{"formula": "TiGeO4", "sg": "Cmmm", "case": "(010) surface plane, film thickness 12.9 Å", "xc": "PBE", "remark": "doubtful: it includes the strain energy of another functional's geometry", "surface energy γ [J m-2]": 0.7}
{"formula": "Ti2SiGe", "sg": "P-6m2", "case": "(010) surface plane, film thickness 3.5 Å", "xc": "r2SCAN", "remark": "doubtful: it includes the strain energy of another functional's geometry", "surface energy γ [J m-2]": 1.5}
{"formula": "D0a TaNi3", "case": "(100) surface plane, film thickness 6.3 Å", "xc": "SevenNet-l3i5 (machine-learned potential)", "surface energy γ [J m-2]": 1.7}
{"formula": "GdN", "sg": "Fm-3m", "case": "(001) surface plane, film thickness 7.3 Å", "xc": "PBEsol", "remark": "doubtful: it includes the strain energy of another functional's geometry", "surface energy γ [J m-2]": 1.0}
{"formula": "InGaS3", "sg": "R3c", "case": "(11-20) surface, 9.7 Å film", "xc": "PBE", "surface energy γ [J m-2]": 0.3}
{"formula": "Pd2BiSb", "sg": "P-6m2", "case": "(11-20) surface plane, film thickness 10.5 Å", "xc": "PBE", "surface energy γ [J m-2]": 0.7}
{"formula": "HfCu", "sg": "Pm-3m", "case": "(110) surface plane, film thickness 9.0 Å", "xc": "PBE", "remark": "doubtful: it includes the strain energy of another functional's geometry", "surface energy γ [J m-2]": 1.8}
{"formula": "chalcopyrite CuAlS2", "sg": "I-42d", "case": "(110) surface plane, film thickness 9.4 Å", "xc": "MACE-MPA-0 (machine-learned potential)", "surface energy γ [J m-2]": 0.5}
{"formula": "YTi2Ga4", "sg": "I4/mmm", "case": "(101) surface, 12.5 Å film", "xc": "optB88-vdW", "remark": "doubtful: it includes the strain energy of another functional's geometry", "surface energy γ [J m-2]": 1.4}
{"formula": "LiAsSe2", "sg": "C2/m", "case": "(110) surface, 5.4 Å film", "xc": "LDA", "remark": "doubtful: it includes the strain energy of another functional's geometry", "surface energy γ [J m-2]": 0.3}
{"formula": "oP10-FeB4", "case": "(010) surface plane, film thickness 7.9 Å", "xc": "PBEsol", "surface energy γ [J m-2]": 3.9}
{"formula": "AuIn4", "sg": "Ccce", "case": "(110) surface plane, film thickness 5.6 Å", "xc": "r2SCAN", "surface energy γ [J m-2]": 0.5}